Simulation summary

## Ba4TeO3 (space group Pm-3m)
PBEsol results
hole effective mass m_h* harmonically averaged over directions: 0.442 m0
G_VRH: 28.76 GPa
VRH-averaged elastic modulus E: 72.27 GPa
highest zone-center phonon frequency of the computed cell: 222.1 cm⁻¹
isotropic Poisson ratio (VRH): 0.256
polycrystalline P-wave velocity: 4.026 km/s

## copper mercury gallium sulfide (CuHg2GaS4) (space group I-4)
HSE06 results
hole effective mass m_h* harmonically averaged over directions: 0.296 m0

## AgIn2Ga3S4Se4 (space group P2)
r2SCAN+D3(BJ)-ATM results
hole effective mass m_h* harmonically averaged over directions: 0.828 m0
energy of mixing ΔE_mix (reference states: AgIn5S4Se4 and AgGa5S4Se4, both in space group P-42m): 9.877 meV/atom

## CsKGaInCl6 (space group R3)
r2SCAN+D3(BJ) results
hole effective mass m_h* harmonically averaged over directions: 0.988 m0

## SrCaAl4O8 (space group Pm)
PBEsol results
remark: doubtful
hole effective mass m_h* harmonically averaged over directions: 1.030 m0

## Mg4BiPN6 (space group Cm)
r2SCAN results
remark: doubtful
hole effective mass m_h* harmonically averaged over directions: 1.600 m0

## indium aluminum nitride (InAl4N5) (space group Imm2)
LDA results
hole effective mass m_h* harmonically averaged over directions: 1.066 m0

## AsTeCl (space group P63mc)
LDA results
hole effective mass m_h* harmonically averaged over directions: 0.641 m0
G_VRH: 20.14 GPa
VRH-averaged elastic modulus E: 50.79 GPa
C11: 80.49 GPa
C12: 26.19 GPa

## ScBr2I (space group Cmcm)
PBEsol results
remark: doubtful
hole effective mass m_h* harmonically averaged over directions: 0.519 m0

## FrNa2AsO4 (space group I-42m)
r2SCAN results
remark: doubtful
hole effective mass m_h* harmonically averaged over directions: 1.436 m0

## barium radium selenide (BaRaSe2) (space group P4/mmm), SL with (m, n) = (1, 1)
r2SCAN results
hole effective mass m_h* harmonically averaged over directions: 0.528 m0

## rubidium thorium lead sulfide (Rb2ThPbS4) (space group P2/m)
MS0 results
hole effective mass m_h* harmonically averaged over directions: 0.633 m0